DFT results

RPBE//rev-vdW-DF2 run on the reaction Ir(cod)(Cp)* → Ir(Cp)* + cod* on Ir(211) precovered with 7.7 O per nm², 1.82 nm² cell, cod: 1,5-cyclooctadiene finished: activation barrier from the adsorbed reactant = 1.86 eV
r2SCAN on HSE06 geometries run on tetragonal germania, Ag replacing Ge (Ag_Ge), charge -1, spin 1, about D2h symmetry, nucleus: O with 2 Ge at 1.82 to 1.84 Å and 1 Ag at 2.06 Å, 2.06 Å from the atom with the most spin, mean of 4 alike finished: quadrupole coupling eQVzz/h of ¹⁷O = 8.01 MHz, net spin on the atom (in its Voronoi cell) = 0.172 electrons
LAK + Landauer transport run on (22-43)[1-100] symmetrical tilt boundary in hexagonal close-packed hafnium (remark: the same calculation in r2SCAN missed its lab check) finished: specific resistance = 2.93 fΩ m², mean electron reflection probability = 60.0 %, Landauer conductance per area = 0.2046 ×10¹⁵ S/m²
r2SCAN ΔSCF on r2SCAN+rVV10 geometries run on α-cristobalite SiO2(101) with a surface OCH3 density of 4.9 nm⁻², C atom (in C2H6Al; bonded to 3 H and Al; one of 2 alike) of reacted AlMe3 (split into C2H6Al (on O) and C2H6 (with CH3 from the slab, with no bond to the surface)), surface coverage 0.61 nm⁻² (remark: its lab check passed, but had no case like this; other products may be lower) finished: core-level C 1s binding energy (from the vacuum level of the adsorbate-free surface, calibrated to one measured line) = 287.61 eV
DFT-r2SCAN run on zinc-blende Si0.5Ge0.5, O–Ga complex (O_i–Ga_Si), an ordered alloy, charge -1, Cs symmetry, local vibrational mode: the highest of 3, mainly a stretch of Si-O finished: isotope shift of the harmonic wavenumber (¹⁸O in place of ¹⁶O at the defect's O) = -43.3 cm-1, isotope shift of the harmonic wavenumber (³⁰Si in place of ²⁸Si at a Si 1.61 Å from the defect's O) = -7.6 cm-1
DFT-HSE06 run on sapphire (aluminum oxide), Ta interstitial (Ta_i), charge 0, spin 1/2, about C1 symmetry, nucleus: O with 3 Al at 1.81 to 1.93 Å and 1 Ta at 2.18 Å, 2.18 Å from the atom with the most spin (remark: the sign means little, as η is near 1) finished: quadrupole coupling eQVzz/h of ¹⁷O = -1.40 MHz, field-gradient asymmetry η = 0.99
HSE06 ΔSCF on r2SCAN geometries run on hafnon (hafnium silicate), vacancy–N complex (V_O–N_O), charge +3, atom: N with 1 O at 1.57 Å, 1 Si at 1.81 Å and 2 Hf at 2.24 to 2.34 Å, part of the defect (remark: such values missed their lab check) finished: core-level N 1s binding-energy shift (relative to N on O's site at charge -1) = 5.56 eV
LAK on r2SCAN geometries run on In2O3 (amorphous), In atom (bonded to 6 O; 3.48 Å from the defect) at an O vacancy holding two H (charge 0; as two H on metals; the missing O was bonded to 4 In; nearest metals In at 2.1 Å, In at 2.2 Å, In at 2.4 Å, In at 2.9 Å and In at 3.9 Å) (remark: such values missed their lab check, which had only other elements; a learned potential made the glass) finished: quadrupole coupling C_Q of ¹¹⁵In = 126 MHz